Calculated properties

formula	theory	relaxation energy of the first electron [eV]	correlation energy U [eV]
fourfold vacancy beside Al in polar HfO2 at Δμ(O) = −1 eV	VASP (PBEsol, Makov-Payne)	1.13	0.148